Calculated properties

| Compound | Space group | Functional | Reflectance at a wavelength of 450 nm [%] | Reflectance at a wavelength of 550 nm [%] | Reflectance at a wavelength of 633 nm [%] | Reflectance at a wavelength of 650 nm [%] |
|---|---|---|---|---|---|---|
| ScIr2Al | P4/mmm | DFT (r2SCAN) | 46 | 57 | 54 | 54 |